Simulation summary

Rb2Cd3O4 [C2/c] | r2SCAN | minimum cadmium–oxygen bond distance d$_{min}$ 2.15 angstrom | minimum rubidium–oxygen bond distance d$_{min}$ 2.86 angstrom
lithium scandium neptunium sulfide (Li$_2$ScNpS$_4$) [P2/m] | r2SCAN | minimum scandium–sulfur bond distance d$_{min}$ 2.61 angstrom | minimum lithium–sulfur bond distance d$_{min}$ 2.65 angstrom | minimum neptunium–sulfur bond distance d$_{min}$ 2.76 angstrom
hexagonal AlPdY [P$\bar{6}$2m] | r2SCAN | minimum palladium–aluminum bond distance d$_{min}$ 2.63 angstrom | minimum yttrium–palladium bond distance d$_{min}$ 2.95 angstrom
WNi2Zn [P4/mmm] | r2SCAN | minimum nickel–zinc bond distance d$_{min}$ 2.51 angstrom | minimum tungsten–nickel bond distance d$_{min}$ 2.62 angstrom
Ta$_2$RhAu intermetallic [P4mm] | r2SCAN | minimum tantalum–rhodium bond distance d$_{min}$ 2.66 angstrom | minimum tantalum–gold bond distance d$_{min}$ 2.76 angstrom
Y6ZnSn2 [P-62m] | r2SCAN | minimum yttrium–zinc bond distance d$_{min}$ 2.97 angstrom | minimum yttrium–tin bond distance d$_{min}$ 3.18 angstrom
Bi2AlSe2BrCl4 [P-1] | r²SCAN+rVV10 | minimum aluminum–chlorine bond distance d$_{min}$ 2.14 angstrom | minimum bismuth–selenium bond distance d$_{min}$ 2.79 angstrom | minimum bismuth–bromine bond distance d$_{min}$ 3.17 angstrom
rubidium lithium thorium telluride (RbLiThTe$_3$) [Cmcm] | r²SCAN+rVV10 | minimum lithium–tellurium bond distance d$_{min}$ 2.76 angstrom | minimum thorium–tellurium bond distance d$_{min}$ 3.13 angstrom | minimum rubidium–tellurium bond distance d$_{min}$ 3.65 angstrom
Ba2TeSe [Pmmn] | r²SCAN+rVV10 | minimum barium–selenium bond distance d$_{min}$ 3.30 angstrom | minimum barium–tellurium bond distance d$_{min}$ 3.42 angstrom
HfCuSn intermetallic [P6$_3$mc] | r2SCAN | minimum copper–tin bond distance d$_{min}$ 2.61 angstrom | minimum hafnium–copper bond distance d$_{min}$ 2.83 angstrom
π-Al$_9$FeMg$_3$Si$_5$ | r2SCAN | minimum iron–aluminum bond distance d$_{min}$ 2.39 angstrom | minimum aluminum–silicon bond distance d$_{min}$ 2.52 angstrom | minimum magnesium–silicon bond distance d$_{min}$ 2.75 angstrom
yttrium copper silicide (YCu$_4$Si$_3$) [P4/mmm] | r2SCAN | closest Si–Si contact distance 2.32 angstrom | minimum copper–silicon bond distance d$_{min}$ 2.37 angstrom | minimum yttrium–silicon bond distance d$_{min}$ 3.04 angstrom
Eu$_2$NH [R$\bar{3}$m] | r2SCAN | minimum europium–nitrogen bond distance d$_{min}$ 2.50 angstrom | minimum europium–hydrogen bond distance d$_{min}$ 2.67 angstrom
CoNi [R-3m] | r2SCAN | closest Co–Co contact distance 2.45 angstrom | closest Ni–Ni contact distance 2.46 angstrom
Hf6Ni2N [C2/m] | r2SCAN | minimum hafnium–nitrogen bond distance d$_{min}$ 2.24 angstrom | minimum hafnium–nickel bond distance d$_{min}$ 2.57 angstrom
Sr2Zn4InGe3 [P-4m2] | r2SCAN | minimum zinc–germanium bond distance d$_{min}$ 2.47 angstrom | minimum zinc–indium bond distance d$_{min}$ 2.70 angstrom | minimum strontium–germanium bond distance d$_{min}$ 3.32 angstrom
C20H8F12N2O8Ru2 [P-1] | r²SCAN+rVV10 | minimum hydrogen–carbon bond distance d$_{min}$ 1.08 angstrom | minimum carbon–oxygen bond distance d$_{min}$ 1.25 angstrom | minimum carbon–fluorine bond distance d$_{min}$ 1.33 angstrom | minimum nitrogen–carbon bond distance d$_{min}$ 1.35 angstrom | minimum ruthenium–oxygen bond distance d$_{min}$ 2.06 angstrom
CaAm$_2$B$_2$O$_6$ [C2/m] | r2SCAN | minimum boron–oxygen bond distance d$_{min}$ 1.37 angstrom | minimum calcium–oxygen bond distance d$_{min}$ 2.31 angstrom | minimum americium–oxygen bond distance d$_{min}$ 2.60 angstrom
C18H24CuN6O6 [P-1] | r²SCAN+rVV10 | minimum hydrogen–oxygen bond distance d$_{min}$ 0.98 angstrom | minimum nitrogen–hydrogen bond distance d$_{min}$ 1.01 angstrom | minimum hydrogen–carbon bond distance d$_{min}$ 1.08 angstrom | minimum carbon–oxygen bond distance d$_{min}$ 1.23 angstrom | minimum nitrogen–carbon bond distance d$_{min}$ 1.34 angstrom | minimum nitrogen–copper bond distance d$_{min}$ 1.97 angstrom
Li2RhNpO6 [P21/c] | r2SCAN | minimum rhodium–oxygen bond distance d$_{min}$ 1.96 angstrom | minimum lithium–oxygen bond distance d$_{min}$ 1.99 angstrom | minimum neptunium–oxygen bond distance d$_{min}$ 2.04 angstrom
potassium gold selenide (K$_3$AuSe$_{13}$) [P2/c] | r²SCAN+rVV10 | closest Se–Se contact distance 2.35 angstrom | minimum gold–selenium bond distance d$_{min}$ 2.48 angstrom | minimum potassium–selenium bond distance d$_{min}$ 3.24 angstrom
rubidium thallium iridium fluoride (RbTlIrF$_6$) [P$\bar{3}$1c] | r2SCAN | minimum iridium–fluorine bond distance d$_{min}$ 1.95 angstrom | minimum thallium–fluorine bond distance d$_{min}$ 2.77 angstrom | minimum rubidium–fluorine bond distance d$_{min}$ 2.88 angstrom
Zr$_3$TiCo$_3$ intermetallic [C2/m] | r2SCAN | minimum titanium–cobalt bond distance d$_{min}$ 2.30 angstrom | closest Co–Co contact distance 2.31 angstrom | minimum zirconium–cobalt bond distance d$_{min}$ 2.62 angstrom
KZnPuS3 [Cmcm] | r²SCAN+rVV10 | minimum zinc–sulfur bond distance d$_{min}$ 2.29 angstrom | minimum plutonium–sulfur bond distance d$_{min}$ 2.78 angstrom | minimum potassium–sulfur bond distance d$_{min}$ 3.21 angstrom